Computed values

r2SCAN with HSE06 band edges + a polaron self-interaction correction run on α-AlF3 (R-3c), Ca on Al's site, in the growth that favours it most, with chemical potentials relative to the elements of -10.54 eV for Ca and -12.23 eV for Al (remark: not converged with the cell's size; not checked against measurements) finished: defect formation energy at the valence band maximum (q = 0) = 2.50 eV